DFT results

- BHF2 adsorbed on Ir(211): detailed balance with unit sticking on rev-vdW-DF2 (remark: this method missed its lab check on binding energies; some starts fell apart, so it may be short-lived) desorption rate constant at 200 °C, log10(k/s⁻¹) 12.8, desorption rate constant at 300 °C, log10(k/s⁻¹) 13.0, desorption rate constant at 400 °C, log10(k/s⁻¹) 13.1
- CH2CHNH2(ads) on NiAl(110) with Al/Ni termination: detailed balance with unit sticking on optB88-vdW//rev-vdW-DF2 (remark: the same calculation in rev-vdW-DF2 missed its lab check on binding energies) desorption rate constant at 200 °C, log10(k/s⁻¹) 10.0, desorption rate constant at 300 °C, log10(k/s⁻¹) 11.3, desorption rate constant at 400 °C, log10(k/s⁻¹) 12.3
- adsorbed atomic Cl on Al-terminated RuAl(100): detailed balance with unit sticking on RPBE//rev-vdW-DF2 (remark: the same calculation in rev-vdW-DF2 missed its lab check on binding energies) desorption rate constant at 200 °C, log10(k/s⁻¹) -27.4, desorption rate constant at 300 °C, log10(k/s⁻¹) -20.2, desorption rate constant at 400 °C, log10(k/s⁻¹) -15.2
- adsorbed SiCl3N(CH3)2 on the Mo–Si-terminated t-MoSi2(110) surface (t = tetragonal): detailed balance with unit sticking on optB88-vdW//rev-vdW-DF2 (remark: the same calculation in rev-vdW-DF2 missed its lab check on binding energies) desorption rate constant at 200 °C, log10(k/s⁻¹) 0.4, desorption rate constant at 300 °C, log10(k/s⁻¹) 3.4, desorption rate constant at 400 °C, log10(k/s⁻¹) 5.6
- BHBr2/Mo(110): detailed balance with unit sticking on rev-vdW-DF2 (remark: this method missed its lab check on binding energies; some starts fell apart, so it may be short-lived) desorption rate constant at 200 °C, log10(k/s⁻¹) -12.0, desorption rate constant at 300 °C, log10(k/s⁻¹) -7.0, desorption rate constant at 400 °C, log10(k/s⁻¹) -3.5
- Al(CH3CH(CH2)CH3)2(N(CH3)2) adsorbed on Al/Sc-terminated Al3Sc(111): detailed balance with unit sticking on r²SCAN+rVV10//rev-vdW-DF2 (remark: the same calculation in rev-vdW-DF2 missed its lab check on binding energies) desorption rate constant at 200 °C, log10(k/s⁻¹) -1.7, desorption rate constant at 300 °C, log10(k/s⁻¹) 2.1, desorption rate constant at 400 °C, log10(k/s⁻¹) 4.7
- Al(Me-amd)(CH3)2 on RhAl(110) terminated by both Al and Rh, Me-amd: N,N'-dimethylacetamidinate: detailed balance with unit sticking on optB88-vdW//rev-vdW-DF2 (remark: the same calculation in rev-vdW-DF2 missed its lab check on binding energies) desorption rate constant at 200 °C, log10(k/s⁻¹) 3.6, desorption rate constant at 300 °C, log10(k/s⁻¹) 6.6, desorption rate constant at 400 °C, log10(k/s⁻¹) 8.7
- N2* on mixed Ru/Si-terminated RuSi(110) (CsCl structure): detailed balance with unit sticking on r²SCAN+rVV10//rev-vdW-DF2 (remark: the same calculation in rev-vdW-DF2 missed its lab check on binding energies) desorption rate constant at 200 °C, log10(k/s⁻¹) 9.7, desorption rate constant at 300 °C, log10(k/s⁻¹) 10.6, desorption rate constant at 400 °C, log10(k/s⁻¹) 11.2
- surface-bound IrCl3 on IrSi (011) in the b < a < c axis setting, Si-terminated: detailed balance with unit sticking on optB88-vdW//rev-vdW-DF2 (remark: the same calculation in rev-vdW-DF2 missed its lab check on binding energies; a bond is so stretched that an adsorbate may be little more than its pieces; some starts fell apart, so it may be short-lived) desorption rate constant at 200 °C, log10(k/s⁻¹) -31.3, desorption rate constant at 300 °C, log10(k/s⁻¹) -22.7, desorption rate constant at 400 °C, log10(k/s⁻¹) -16.7
- HCl/γ-TiAl(110) (Al-terminated): detailed balance with unit sticking on optB88-vdW//rev-vdW-DF2 (remark: the same calculation in rev-vdW-DF2 missed its lab check on binding energies) desorption rate constant at 200 °C, log10(k/s⁻¹) 11.3, desorption rate constant at 300 °C, log10(k/s⁻¹) 11.7, desorption rate constant at 400 °C, log10(k/s⁻¹) 11.9
- SiCl2(ads) on CoSi2(110) with Co/Si termination: detailed balance with unit sticking on r²SCAN+rVV10//rev-vdW-DF2 (remark: the same calculation in rev-vdW-DF2 missed its lab check on binding energies) desorption rate constant at 200 °C, log10(k/s⁻¹) -10.1, desorption rate constant at 300 °C, log10(k/s⁻¹) -5.4, desorption rate constant at 400 °C, log10(k/s⁻¹) -2.2
- F_ad on Co(0001): detailed balance with unit sticking on r²SCAN+rVV10//rev-vdW-DF2 (remark: the same calculation in rev-vdW-DF2 missed its lab check on binding energies) desorption rate constant at 200 °C, log10(k/s⁻¹) -33.6, desorption rate constant at 300 °C, log10(k/s⁻¹) -25.2, desorption rate constant at 400 °C, log10(k/s⁻¹) -19.3
- WOCl/W(110): detailed balance with unit sticking on r²SCAN+rVV10//rev-vdW-DF2 (remark: the same calculation in rev-vdW-DF2 missed its lab check on binding energies) desorption rate constant at 200 °C, log10(k/s⁻¹) -52.2, desorption rate constant at 300 °C, log10(k/s⁻¹) -39.9, desorption rate constant at 400 °C, log10(k/s⁻¹) -31.2
- AlHF2 adsorbed on Ru(0001): detailed balance with unit sticking on rev-vdW-DF2 (remark: this method missed its lab check on binding energies) desorption rate constant at 200 °C, log10(k/s⁻¹) -8.3, desorption rate constant at 300 °C, log10(k/s⁻¹) -4.0, desorption rate constant at 400 °C, log10(k/s⁻¹) -1.0
- c-CH2CH2CH2CH2CH2CH2CHCH on IrAl(110) with mixed Al/Ir termination: detailed balance with unit sticking on rev-vdW-DF2 (remark: this method missed its lab check on binding energies) desorption rate constant at 200 °C, log10(k/s⁻¹) 1.8, desorption rate constant at 300 °C, log10(k/s⁻¹) 4.7, desorption rate constant at 400 °C, log10(k/s⁻¹) 6.6
- SiCl(CH3)3 adsorbed on Cu(111): detailed balance with unit sticking on optB88-vdW//rev-vdW-DF2 (remark: the same calculation in rev-vdW-DF2 missed its lab check on binding energies) desorption rate constant at 200 °C, log10(k/s⁻¹) 10.2, desorption rate constant at 300 °C, log10(k/s⁻¹) 11.1, desorption rate constant at 400 °C, log10(k/s⁻¹) 11.7
- C2H6 on the Al-terminated (110) surface of Al3Ta: detailed balance with unit sticking on r²SCAN+rVV10//rev-vdW-DF2 (remark: the same calculation in rev-vdW-DF2 missed its lab check on binding energies) desorption rate constant at 200 °C, log10(k/s⁻¹) 12.0, desorption rate constant at 300 °C, log10(k/s⁻¹) 12.2, desorption rate constant at 400 °C, log10(k/s⁻¹) 12.3
- Al(CH3CH(CH2)CH3)3 adsorbed on Al-terminated θ-CuAl2(001): detailed balance with unit sticking on r²SCAN+rVV10//rev-vdW-DF2 (remark: the same calculation in rev-vdW-DF2 missed its lab check on binding energies; some starts fell apart, so it may be short-lived) desorption rate constant at 200 °C, log10(k/s⁻¹) 4.5, desorption rate constant at 300 °C, log10(k/s⁻¹) 6.9, desorption rate constant at 400 °C, log10(k/s⁻¹) 8.6
- CH3NHCHCH2 adsorbed on Ni(111): detailed balance with unit sticking on r²SCAN+rVV10//rev-vdW-DF2 (remark: the same calculation in rev-vdW-DF2 missed its lab check on binding energies) desorption rate constant at 200 °C, log10(k/s⁻¹) 0.5, desorption rate constant at 300 °C, log10(k/s⁻¹) 3.5, desorption rate constant at 400 °C, log10(k/s⁻¹) 5.6
- CH3CCH adsorbed on the nitrogen-terminated (10-11) face of epsilon-phase TaN: detailed balance with unit sticking on r²SCAN+rVV10//rev-vdW-DF2 (remark: the same calculation in rev-vdW-DF2 missed its lab check on binding energies) desorption rate constant at 200 °C, log10(k/s⁻¹) -23.0, desorption rate constant at 300 °C, log10(k/s⁻¹) -15.9, desorption rate constant at 400 °C, log10(k/s⁻¹) -10.9
- chd adsorbed on Si/Ti-terminated C54-TiSi2(131) (axes a < b < c), chd: 1,3-cyclohexadiene: detailed balance with unit sticking on rev-vdW-DF2 (remark: this method missed its lab check on binding energies) desorption rate constant at 200 °C, log10(k/s⁻¹) -1.1, desorption rate constant at 300 °C, log10(k/s⁻¹) 2.2, desorption rate constant at 400 °C, log10(k/s⁻¹) 4.4
- HI on the Si-terminated (10-12) surface of TaSi2: detailed balance with unit sticking on optB88-vdW//rev-vdW-DF2 (remark: the same calculation in rev-vdW-DF2 missed its lab check on binding energies) desorption rate constant at 200 °C, log10(k/s⁻¹) 10.9, desorption rate constant at 300 °C, log10(k/s⁻¹) 11.5, desorption rate constant at 400 °C, log10(k/s⁻¹) 12.0
- SiH3CH3 on the Si-terminated (110) surface of Mo3Si: detailed balance with unit sticking on optB88-vdW//rev-vdW-DF2 (remark: the same calculation in rev-vdW-DF2 missed its lab check on binding energies) desorption rate constant at 200 °C, log10(k/s⁻¹) 3.4, desorption rate constant at 300 °C, log10(k/s⁻¹) 5.7, desorption rate constant at 400 °C, log10(k/s⁻¹) 7.3
- adsorbed Al(acac)(CH3)2 on rhodium (211), acac: acetylacetonate: detailed balance with unit sticking on r²SCAN+rVV10//rev-vdW-DF2 (remark: the same calculation in rev-vdW-DF2 missed its lab check on binding energies; some starts fell apart, so it may be short-lived; the slab's lower magnetic state isn't used) desorption rate constant at 200 °C, log10(k/s⁻¹) -10.9, desorption rate constant at 300 °C, log10(k/s⁻¹) -5.7, desorption rate constant at 400 °C, log10(k/s⁻¹) -2.0